DFT results

H-terminated Si(100)-(2×1) (one H per dimer atom) vs. a-SiO2 (4.1 OH/nm²), initial uptake of tricarbonyl(trimethylenemethane)ruthenium after the inhibitor butylphosphonic acid (100 Pa; a layer with a one-molecule gap in each cell wherever it stays), P_prec = 10 Pa
functional: transition-state theory on ωB97M-V//r2SCAN+rVV10 (no better than guessing on published processes)
remark: r2SCAN+rVV10 missed its lab check on sticking probabilities; first steps on ideal surfaces, not a film's selectivity; one patch of a glass that a learned potential made; the reference surface relaxed to a lower form; the slab has a lower form; this approach missed its lab check on selectivity; uptake on H-terminated Si is rough; uptake on SiO2 may be too high
log10 of the uptake rate on H-terminated Si normalized to that on SiO2 at 150 °C: -1.5
log10 of the uptake rate on H-terminated Si normalized to that on SiO2 at 250 °C: -0.8
log10 of the uptake rate on H-terminated Si normalized to that on SiO2 at 350 °C: -0.3